With DFT-r2SCAN, we obtain for the (10-10) surface plane of intermetallic Hf3RhAu2Al3 [#189] (slab thickness = 17.3 Å) a mean density of states in a window of roughly ±0.2 eV centred on EF of 0.440 states/eV per atom.
Calculations on Sc2As [P4/nmm] with DFT-PBEsol yield a mean density of states in a window of roughly ±0.2 eV centred on EF of 0.767 states/eV per atom.
With PBEsol+D3, we obtain for the (110) surface plane of AgSn4Se5 (silver tin selenide) [#87] (slab thickness = 19.6 Å) a mean density of states in a window of roughly ±0.2 eV centred on EF of 0.345 states/eV per atom.
Calculations on the (110) surface plane of intermetallic Y5RhAu4 [#123] (slab thickness = 7.5 Å) with DFT-PBEsol yield a mean density of states in a window of roughly ±0.2 eV centred on EF of 0.764 states/eV per atom.
Calculations on the (001) surface plane of intermetallic Sc6Ag5Sn [#71] (slab thickness = 21.7 Å) with DFT-r2SCAN yield a mean density of states in a window of roughly ±0.2 eV centred on EF of 0.828 states/eV per atom.
Calculations on intermetallic RhCu4Zn5 [#123] with r2SCAN+SOC yield a mean density of states in a window of roughly ±0.2 eV centred on EF of 0.261 states/eV per atom.
With GAM, we obtain for the (100) surface of Mg4CuIn [C2/c] (7.6 Å film) a mean density of states in a window of roughly ±0.2 eV centred on EF of 0.541 states/eV per atom.
With DFT-PBEsol, we obtain for the (100) surface plane of intermetallic Ni4Au3 [#139] (slab thickness = 6.9 Å) a mean density of states in a window of roughly ±0.2 eV centred on EF of 1.474 states/eV per atom, a spin polarization near EF of -71.36 % and a maximum spin magnetic moment on a single atom of 0.722 μ_B.
Calculations on the (100) surface plane of BaAu2GaSi (barium gold gallium silicide) [#129] (slab thickness = 9.1 Å) with DFT-r2SCAN (remark: doubtful) yield a mean density of states in a window of roughly ±0.2 eV centred on EF of 0.487 states/eV per atom.
With rev-vdW-DF2, we obtain for the (110) surface plane of intermetallic NiBi2 [#205] (slab thickness = 9.2 Å) a mean density of states in a window of roughly ±0.2 eV centred on EF of 0.577 states/eV per atom.
With DFT-HSE06, we obtain for the (110) surface plane of intermetallic TiRu5Al4 [#123] (slab thickness = 4.2 Å) a mean density of states in a window of roughly ±0.2 eV centred on EF of 0.552 states/eV per atom.
With DFT (LDA), we obtain for a (10-10)-cut slab of intermetallic ScZr2Zn6 (~13 Å thick ({11-20} of the parent hexagonal lattice), outermost Zn replaced by Li) a mean density of states in a window of roughly ±0.2 eV centred on EF of 1.042 states/eV per atom.